zinc-blende silicon carbide, substitutional Cu on the Si site / r²SCAN / nearest-neighbour Cu–C distance, charge state 0 2.01 Å / copper displacement from the lattice site in the 0 charge state 0.00 Å / nearest-neighbour Cu–C distance, charge state -2 2.02 Å / copper displacement from the lattice site in the -2 charge state 0.00 Å